First-principles data

When Sr2ZrTiO6 (P4/mmm) is calculated with DFT-PBEsol, the cell volume per atom is 13.0 Å³/atom. We ran PET-OMAD-S (machine-learned potential) on Hf2VTaSi4 (Pmmm, No. 47) and found that its cell volume per atom is 15.6 Å³/atom. When Sn4ZnSe5 (I4/mmm) (at 3 GPa) is calculated with DFT-r2SCAN, the cell volume per atom is 24.9 Å³/atom. We ran rVV10 on Al2B2N3As (Pmm2, No. 25) (P = 6 GPa) and found that its cell volume per atom is 12.4 Å³/atom.